Computed values

formula & space group & functional & remark & result \\
\hline
MgTiCuPt & F4̄3m, #216 & PBEsol & - & ΔH_f -0.52 eV/atom \\
Hf3NbCN3 & Pmmm & PBEsol & without LO-TO splitting & top zone-centre optical mode 629 cm^-1 \\